Computed values

| crystal | method | remark | distance to the nearest Cu atom (at its lowest site) [Å] | height above the clean surface's outermost atom (at its lowest site) [Å] | Bader charge (at its lowest site) [e] | magnitude of its Hirshfeld spin moment (at its lowest site) [μB] |
|---|---|---|---|---|---|---|
| lone W atom adsorbed on Cu(110) with both in-plane lattice constants expanded by 3% | r²SCAN+rVV10 | the adatom is metastable, as it's lower once it enters or rearranges the surface; functionals disagree on its spin | 2.45 | 1.19 | 0.30 | 2.84 |